rhombohedral KCmNb₆Cl₁₈ [R3, rhombohedral] by r2SCAN+rVV10 -> magnitude of the Cm spin magnetic moment with spin-orbit coupling 6.49 Bohr magnetons, total ms (with SOC) 6.83 μB per formula unit
orthorhombic ScTi₂Sb [Cmcm, orthorhombic] by r2SCAN meta-GGA -> resistivity–mean free path product along the worst axis 30.2 ×10⁻¹⁶ Ω m²